Calculated properties

GGA-PBEsol run on B4N3As (P3m1), biaxially strained by +2.4% in the (0001) plane, cell otherwise fixed finished: computed band gap = 0.0 eV
HSE run on antiperovskite Sr3SnO (Pm-3m) finished: computed band gap = 0.2 eV
RS-DDH run on LuAlTa2O8 (Cmmm) finished: computed band gap = 4.4 eV
HSE run on SrCuGe (P63/mmc), biaxially strained by +1.6% in the (11-20) plane, cell otherwise fixed finished: computed band gap = 0.0 eV
HSE run on Al2CO (I-42d) finished: computed band gap = 2.8 eV
HSE run on TaTi2InB (P4/mmm) finished: computed band gap = 0.0 eV
GGA-PBEsol run on TiMnRu2 (P4/mmm) finished: computed band gap = 0.0 eV
HSE run on Ta2Nb2Au (C2/m) finished: computed band gap = 0.0 eV